Crystal, Space group, Case, Theory, Remark, Formation energy with Fermi level at valence band top (charge -1) [eV], Formation energy with Fermi level at valence band top (charge -2) [eV]
Al4Sb3As, P-43m, "Rh on Al's site, an ordered alloy, with the pure elements as reservoirs", HSE06, a hybrid suits this metal reservoir poorly; not checked against measurements, 2.33, 3.69